First-principles data

Compound	Symmetry	Method	Sommerfeld constant γ calculated with spin-orbit interaction [mJ/(mol K²)]
NaCl-type PaAs	-	PBEsol with the coupling to phonons, with spin-orbit coupling	7.31
GaHgCa<sub>2</sub>	Fm-3m, No. 225	PBEsol with the coupling to phonons, with spin-orbit coupling	7.39